Simulation summary

Task: estimate the HSE06 on r²SCAN geometries result for a Ga atom (bonded to 5 O; 2.69 Å from the defect) at interstitial H (charge +1; as a hydroxyl; nearest metals Zn at 2.5 Å, In at 2.6 Å, Zn at 2.6 Å, Ga at 2.7 Å and Zn at 2.9 Å) in low-density a-InGaZnO$_4$ model with ρ = 5.53 g·cm⁻³ (remark: such values missed their lab check; a learned potential made the glass; the structure isn't a minimum in HSE06; includes a lasting rearrangement of the glass).
Answer: quadrupole coupling C_Q of ⁷¹Ga 19.4 MHz

Q: What does HSE06-D3//r²SCAN+rVV10 give for Ga(iPr)3 adsorbed on α-cristobalite SiO2(101) with 4.9 single silanols per nm² (undissociated, 0.61 molecules/nm²) (remark: the same calculation in r2SCAN+rVV10 missed its lab check)?
A: The adsorption energy (negative if bound) is -1.09 eV.

Task: estimate the HSE06 on r²SCAN+rVV10 geometries result for the antipolar Pbca phase of Hf$_{0.5}$Zr$_{0.5}$O$_2$ with Zn substituted on 6.25% of the cation sites and 3.12% of the O sites vacant for charge compensation (zero pressure, one Hf$_{15}$Zr$_{15}$Zn$_2$O$_{62}$ SQS) (remark: not checked against measurements).
Answer: calculated band gap (counting any defect levels) 5.28 eV

Q: What does rev-vdW-DF2 give for atomic N on the Si-terminated TaSi2(10-12) surface (1.0 N atoms/nm², most stable site)?
A: The height of N above the clean surface's top atoms is -0.18 Å, the distance from N to the nearest Si is 1.75 Å, the distance from N to the nearest Ta is 2.01 Å and the Bader charge of N is -1.63 e.